{"formula": "Ta₂W₄CN₅", "sg": "P3m1, no. 156", "case": "neutral C vacancy (V_C), 48 atoms per supercell, pure elements as reference", "xc": "TM", "remark": "doubtful: it includes the strain energy of another functional's geometry", "formation enthalpy [eV]": 1.66}
{"formula": "RuIr₃(111) surface", "sg": "Pm3̄m, no. 221", "case": "8.8 Å thick layer", "xc": "TM", "calculated band-gap energy [eV]": 0.00}
{"formula": "Ti₅P₃", "sg": "P6₃/mcm, no. 193", "case": "Ta substituting for Ti (Ta_Ti) (5-fold site), sublattice concentration 1/20", "xc": "GGA-PBEsol", "energy of substitution [eV]": 0.73}
{"formula": "Ta₂WMo₈(001) surface", "sg": "C2/m, no. 12", "case": "13.6 Å thick layer", "xc": "EAM (force field)", "surface energy γ [J m⁻²]": 2.64}
{"formula": "PbZnSeTe", "sg": "P3m1, no. 156", "case": "two-dimensional (2D) nanosheet, 3 layers thick", "xc": "r2SCAN+D3(BJ)", "energy of cleavage [J m⁻²]": 0.37}
{"formula": "GaAl₇P₄As₄", "sg": "P1, no. 1", "xc": "r²SCAN", "a [angstrom]": 3.944, "b-axis length [angstrom]": 8.807, "c [angstrom]": 10.43}
{"formula": "SrLa₂Ag₂Al₇", "sg": "C2/m, no. 12", "case": "In substituting for Ag (In_Ag), sublattice concentration 1/6", "xc": "r²SCAN", "energy of substitution [eV]": 0.20}
{"formula": "orthorhombic InVO₄", "case": "Ir substituting for In (Ir_In), sublattice concentration 1/6", "xc": "AM05", "calculated largest energy gap near the Fermi level [eV]": 1.591, "calculated occupied-unoccupied gap [eV]": 1.591}
{"formula": "SrPtNiGa2", "sg": "P4/nmm", "case": "neutral Ga vacancy (4-fold site), 30-atom cell", "xc": "r²SCAN", "average displacement of first-nearest-neighbor atoms away from the defect site [angstrom]": 0.073, "maximum host-atom displacement [angstrom]": 0.084}
{"formula": "FeSn2", "sg": "I4/mcm", "xc": "PBEsol+DMFT", "remark": "not the ground state", "long-time d-shell moment in the paramagnet (maximum over sites) [μB]": 1.445, "max. instantaneous d moment [μB]": 2.149}
{"formula": "Fe₂Co₃", "sg": "I4/mmm, no. 139", "case": "Cu substituting for Co (Cu_Co) (8-fold site), sublattice concentration 1/15", "xc": "HSE", "electronic density of states near the Fermi level (within about 0.4 eV) [states/eV per atom]": 0.216, "spin polarization P close to the Fermi level [%]": -5.23, "net μ_spin per cell [μB]": 56.55, "maximum atom-resolved spin moment [μB]": 3.218}
{"formula": "CaAg2SiSe4", "sg": "I222", "case": "(100) surface, 10.6 Å film", "xc": "HISS", "remark": "doubtful: the cells may differ in a second way, such as a distortion that only some of them made, so their differences needn't come from the stated change", "calculated band-gap energy [eV]": 1.85}
{"formula": "C54 TiGe₂(001) surface", "case": "10.9 Å thick layer", "xc": "WC", "remark": "doubtful: it includes the strain energy of another functional's geometry", "surface energy γ [J m⁻²]": 1.72}
{"formula": "Ag₃NO₃Se", "sg": "R3c, no. 161", "case": "Sn substituting for Se (Sn_Se), sublattice concentration 1/4", "xc": "PBEsol+D3(BJ)", "remark": "doubtful: the moment doesn't fit the electron count, so bands are partly filled on this k-mesh", "net μ_spin per cell [μB]": 1.492, "maximum atom-resolved spin moment [μB]": 0.120}
{"formula": "TiNbMo(112̄0) surface", "sg": "P3m1, no. 156", "case": "11.2 Å thick layer", "xc": "r2SCAN+D3(BJ)-ATM+SOC", "electronic density of states near the Fermi level (within about 0.2 eV) [states/eV per atom]": 1.131}
{"formula": "Ir3NiSi2", "sg": "P-4m2", "case": "neutral Ni vacancy, 24-atom cell, from the pure elements", "xc": "r²SCAN", "formation enthalpy [eV]": 1.64}